Task: estimate the LAK on r2SCAN geometries result for an O atom (bonded to 4 In at 2.13 to 2.23 Å) (the higher in coupling of 2 such) in amorphous indium-zinc oxide (5:1 In:Zn) (no defects, quench #3) (remark: such values missed their lab check; a learned potential made the glass).
Answer: electric quadrupole coupling constant C_Q of the O-17 nucleus 2.16 MHz

Task: estimate the HSE06 on r2SCAN+rVV10 geometries result for (Ca, Sn)-codoped AlN in the rocksalt structure (12.5% and 12.5% of cation sites, respectively) (no applied stress, one SQS realization with cell contents Al₃₆Ca₆Sn₆N₄₈) (remark: this method missed its lab check).
Answer: theoretical VBM–CBM gap (counting any defect levels) 3.5 eV

Task: estimate the r2SCAN+rVV10//rev-vdW-DF2 result for N₂O(ads) → N₂(ads) + O(ads) on Ir(111) at a CO precoverage of 7.8 nm⁻² (slab cell with a surface area of 1.03 nm²) (remark: not checked against measurements; the layer rearranges into a higher form than its reference, and a lower one may exist).
Answer: reaction energy for separately adsorbed reactants and products -2.18 eV

Q: What does HISS give for Si on Al's site near the interface of Al2O3 on Si(001) (3.6 Å into the amorphous Al2O3 from interface 2, the lower (001) face of Si against Al2O3, at a site bonded to 4 O, Fermi level at the VBM of Si, against Si and fcc Al) (remark: one site in one model; includes a wider rearrangement of the stack; a hybrid's energy for a metal is a doubtful reference; not checked against measurements)?
A: The ΔHf (q = +1) is -0.75 eV.

Q: What does r2SCAN give for an In atom (bonded to 5 O; 3.28 Å from the defect) at an O vacancy holding two H (charge 0; as two H on metals; the missing O was bonded to 3 In and 1 Ga; nearest metals Ga at 1.9 Å, In at 2.3 Å, In at 2.4 Å, In at 2.8 Å and Zn at 3.3 Å) in a-InGaZnO₄ at a low density of 5.53 g/cm³ (remark: such values missed their lab check, which had only other elements; a learned potential made the glass; includes a lasting rearrangement of the glass)?
A: The ¹¹⁵In nuclear quadrupole coupling constant (C_Q) is 171 MHz and the asymmetry parameter of the nuclear quadrupole interaction is 0.40.

Task: estimate the PBEsol ΔSCF on r2SCAN+rVV10 geometries result for an S atom (in HMnS; bonded to H and Mn; accepting an H bond from O) of the adsorbed product of the step O-Mn(EtCp)* + H2S → O-Mn(SH)* + EtCpH (earlier: Mn(EtCp)2 binds at O-H and loses EtCp as EtCpH) on α-cristobalite SiO2(101) with 4.9 single silanols per nm² (coverage 0.61 per nm²) (remark: not checked against measurements; the product may have lower forms).
Answer: EB(S 2p3/2) − EB(S 2p3/2 of S bonded to 2 H in gas-phase H₂S) -2.75 eV

Q: What does B3LYP-D4/C-PCM give for the second transition state in the aqueous oxidation of the Si-C bond of Si(OH)2F-CH2SiH3 (a cluster model of SiC or SiCO) by H2O2 (3 further explicit waters, etchant at 1 mol/L, multistep oxidation; at this point: C-O forms, Si-C breaks, O-O breaks and H transfer)?
A: The r(Si–C_leaving) is 1.979 Å and the magnitude of the imaginary wavenumber is 531 cm-1.

Q: What does HSE06 on r2SCAN geometries give for an O atom (bonded to 2 Ga; to 2 Ga and 1 Zn without the defect; 2.27 Å from the defect) at an O vacancy (charge +2; the missing O was bonded to 1 Ga and 2 Zn; nearest metals Ga at 1.9 Å, Zn at 2.6 Å, Zn at 3.0 Å, Ga at 3.0 Å and Zn at 3.6 Å) in amorphous gallium-zinc oxide (1:2 Ga:Zn) (remark: such values missed their lab check; a learned potential made the glass)?
A: The electric quadrupole coupling constant C_Q of the O-17 nucleus is -6.86 MHz.

Task: estimate the r2SCAN result for interstitial H at the perfect basal screw dislocation in GaN (space group P63mc) (Burgers vector 1/3⟨11-20⟩, line along ⟨11-20⟩, core structure: shuffle set, in the middle of a six-membered ring, one defect per 12.7 Å of line).
Answer: nearest-neighbour distance of H in the bulk, charge state +1 1.01 Å and Löwdin charge of H in the bulk, charge state +1 0.24 e

Task: estimate the LC-ωPBE-D3(BJ)/SMD//B3LYP-D4 result for the aqueous reaction between the OH⁻ anion and SiF₃-CH₂CH₂SiH₃ (a cluster analogue of SiC or SiCO) that breaks the Si–C linkage (3 added explicit waters, c(etchant) = 1 mol/L, associative path instead of the lowest path located) (remark: this method missed its lab check; rough, as a constrained structure stands in for a saddle).
Answer: free energy of activation ΔG_act (25 °C, max. rise from reactants or any prior minimum) 147.6 kJ mol⁻¹

Q: What does LAK on r2SCAN geometries give for a Ga atom (bonded to 5 O at 1.84 to 2.00 Å) in amorphous gallium-zinc oxide (5:1 Ga:Zn) (no defects, quench #8) (remark: such values missed their lab check; a learned potential made the glass; the sign means little, as η is near 1)?
A: The quadrupole interaction constant C_Q of the ⁷¹Ga nucleus is -9.2 MHz.

Task: estimate the HSE06-D3(BJ)//r2SCAN+rVV10 result for the reaction Hf(OiPr)3* + F* + iPrOH(g) → Hf(OiPr)4* + HF(g) at a top Hf atom (originally bonded to 6 F) on HfF4(100) (1.52 nm² cell) (remark: not checked against measurements; a state may be metastable).
Answer: ΔE of ligand uptake 0.18 eV